compound & symmetry & theory & result \\
\hline
Ca$_{2}$NbO$_{6}$Sc & Fm$\bar{3}$m & LAK & harmonic mean of the directional hole effective masses 1.335 m_0 \\
Hf3TiFe2 & Amm2 & r2SCAN meta-GGA & density of electronic states g(E) within roughly 0.2 eV on either side of the Fermi level 0.979 states/eV per atom; spin polarisation near the Fermi level -34.81 %; largest single-site spin moment (m$_{max}$) 1.625 μ_B \\
Ag$_{2}$HgSe$_{3}$SiTe & Cm & HSE06 hybrid DFT & average volume per atom 27 Å³ per atom \\
BaSrPb2Se4 & P2/m & HSE06 hybrid DFT & theoretical bandgap 2.1 eV \\